| crystal | system | method | remark | result |
|---|---|---|---|---|
| amorphous In-Ga-Zn oxide (In:Ga:Zn = 2:3:1) | O atom (neighbours Ga at 1.96 Å (which has 4 O), In at 2.22 Å (5 O), In at 2.27 Å (5 O), In at 2.30 Å (6 O); 2.42 Å from the defect) at an O vacancy (charge +2; the missing O was bonded to 4 In; nearest metals In at 2.2 Å, In at 2.4 Å, In at 2.6 Å, Ga at 2.7 Å and In at 2.8 Å) | LAK ΔSCF on r2SCAN geometries | not checked against measurements; a learned potential made the glass; without the cell's charged background, about 0.2 eV higher per unit of positive charge | O 1s core-level shift (CLS) from the mean O binding energy in the pristine film 0.64 eV |
| aminated monoclinic HfO2(001), with 3.8 bridging NH2 and 3.8 bridging OH per nm², then modified (added HF: 5.7 per nm²) | recoil ejection of NH3 from the surface, kick along the outward normal to the group NH3 as a whole, which has no covalent bonds to the surface and whose N lies 0.73 Å below the highest atom, 1.06 nm² cell at 0 K, one trajectory after a recoil of 0.6074 eV | r2SCAN molecular dynamics | - | restoring force on the NH3 group at t = 20.8 fs 0.36 eV/Å; restoring force on the NH3 group at t = 44.8 fs 0.32 eV/Å; restoring force on the NH3 group at t = 74.8 fs 0.15 eV/Å; restoring force on the NH3 group at t = 113.8 fs 0.11 eV/Å |
| AlN(10-10) surface with each top-layer Al capped by one NH2 and each top-layer N by one H | band of the scissor of NH2 bonded to Hf (2 modes per cell) at the reacting site after the step N-H* + N-Hf(NH2)3* → (N)2Hf(NH2)2* + NH3 (earlier: HfCl4 binds at N-H and loses Cl as HCl, then NH3 replaces the grafted group's Cl with NH2, releasing HCl (three times)), 0.9 nm² cell | GGA-PBEsol | not checked against measurements; the product may have lower forms; rough, from few k-points | in-plane IR intensity per cell (x + y) 22 km/mol |
| adlayer of RuCp on Al/Ru-terminated RuAl(110) | 1.77 nm² cell | rev-vdW-DF2 | at best metastable in rev-vdW-DF2; a forced packing, past saturation | work function at an adsorbate density of 4.5 nm⁻² 3.75 eV; average QTAIM (Bader) charge per adsorbate at 4.5 nm⁻² -0.36 e |
| bilayer of GaSe-type Ga2SSe (S-Ga-Ga-Se from the bottom) on H-MoTe2 in AbA BaaB stacking | sites lettered from the bottom, anions in capitals, strained to a common lattice | optB86b-vdW | not checked against measurements | electrostatic potential of the top vacuum region relative to the bottom one 251.7 mV; interlayer shear frequency ωS in the rigid-layer model 14.5 cm⁻¹; rigid-layer LBM frequency 26.5 cm⁻¹ |
| substrate-free ZrO2 film with a thickness of 6 cation layers, cut parallel to the (001) plane of the polar Pca21 crystal | polar axis c, 1×2 cell, with 2 × (OH⁻ added on the positive face and H⁺ added on the negative face), doped with 1 Zn for Zr and 1 O vacancy per 53 Å² cell, dopants in the outermost cation layer at the polarization's positive face | r2SCAN+rVV10 | not checked against measurements; the doped film is only metastable | effective coordination number averaged over Zn sites 3.8; ⟨d_bond⟩ of Zn 2.006 angstrom; avg. Zn partial charge (Bader) 1.33 e; min. V_O–Zn spacing 2.29 angstrom; mean Δ(bond vector) far from dopants 0.01 angstrom |
| amorphous In-Zn mixed oxide with a molar In-to-Zn ratio of 2:1 | O atom (neighbours In at 2.11 Å (which has 5 O), In at 2.13 Å (5 O), In at 2.32 Å (5 O), In at 2.33 Å (6 O)), defect-free, quenched sample 3, 1 eV broadening, energy scale calibrated to ZnO's measured peak | LAK with a full core hole on r2SCAN geometries | not checked against measurements; a learned potential made the glass | peak absorption cross section at the oxygen K edge (1st peak out of 2) 1.28 Mb; maximum cross-section σ_max of O K-edge absorption peak 2 of 2 0.42 Mb |
| amorphous Ga-Zn mixed oxide with a molar Ga-to-Zn ratio of 5:1 | Ga atom (bonded to 4 O; 2.70 Å from the defect) at an O vacancy holding one H (charge -1; as H on metal; the missing O was bonded to 3 Ga; nearest metals Ga at 1.8 Å, Ga at 1.8 Å, Ga at 1.9 Å, Zn at 3.6 Å and Ga at 3.6 Å) | r²SCAN | not checked against measurements; a learned potential made the glass; metals trap two of the electrons; without the cell's charged background, about 0.2 eV higher per unit of positive charge; with the core hole its sign may differ | initial-state ΔBE(Ga 1s) vs. the Ga mean in the defect-free film -0.37 eV; initial-state Ga 1s core-level shift (CLS) from the same atom's binding energy in the pristine structure -0.36 eV |